Calculated properties

Formula, Case, Functional, Energy relative to the unstrained cell [meV/atom], "Mean in-plane stress, positive in tension [N/m]"
In₃GaSe₃S, "free-standing 2D crystal, strained -1.2% along both in-plane axes", SevenNet-0 (machine-learned potential), 2.230, -0.897